Simulation summary

Calculations on a neutral Se vacancy in Ag2HgSe2 [C2/m] (35-atom cell, from the pure elements) with DFT (LDA) (remark: doubtful: it includes the strain energy of another functional's geometry) yield a formation energy of 1.6 eV.
With AM05, we obtain for a neutral Si-on-Ni antisite in Nb2Ni3Si [R-3m] (24-atom cell, from the pure elements) (remark: doubtful: it includes the strain energy of another functional's geometry) a formation energy of -1.5 eV.
Calculations on a neutral O interstitial in Zr5Ti3N4 [Pmm2] (36-atom cell, from the pure elements) with DFT-HSE06 (remark: doubtful: it includes the strain energy of another functional's geometry) yield a formation energy of -4.7 eV.
Calculations on P_Ga^× in orthorhombic Ga2Al3P3Sb2 [Imm2] (30-atom supercell, referenced to the pure elements) with DFT-r2SCAN yield a formation energy of 2.6 eV.
Calculations on V_Y^× (6-fold site) in rhombohedral Y8Si3Te3Se [R-3m] (30-atom supercell, referenced to the pure elements) with DFT-r2SCAN yield a formation energy of 4.4 eV.
With DFT-r2SCAN, we obtain for C_i^× in trigonal InAuCuBi [P3m1] (36-atom supercell, referenced to the pure elements) a formation energy of 3.9 eV.
With DFT (LDA), we obtain for V_Al^× (next to 3 P and 1 Sb) in rhombohedral Al2PSb [R3m] (72-atom supercell, referenced to the pure elements) (remark: doubtful: it includes the strain energy of another functional's geometry) a formation energy of 3.3 eV.
With TPSS, we obtain for a neutral N vacancy (next to 5 Mo and 1 V) in Ti2VMo5N4 [Pmm2] (24-atom cell, from the pure elements) (remark: doubtful: it includes the strain energy of another functional's geometry) a formation energy of 1.2 eV.
With DFT-r2SCAN, we obtain for a neutral Ag-on-Ni antisite (site 1 of 3) in La2Ni4AgP3 [P-4m2] (30-atom cell, from the pure elements) a formation energy of 1.1 eV.
Calculations on a neutral In vacancy in Zr5In3 [P63/mcm] (32-atom cell, In-rich) with DFT-r2SCAN yield a formation energy of 3.0 eV.
With PET-OMAD-S (machine-learned potential), we obtain for V_Ca^× in rhombohedral Ca3ZrTa3N8 [R-3m] (30-atom supercell, referenced to the pure elements) a formation energy of 3.0 eV.
With N12, we obtain for V_In^× in rhombohedral In3Al3PAs5 [R3] (24-atom supercell, referenced to the pure elements) (remark: doubtful: it includes the strain energy of another functional's geometry) a formation energy of 3.5 eV.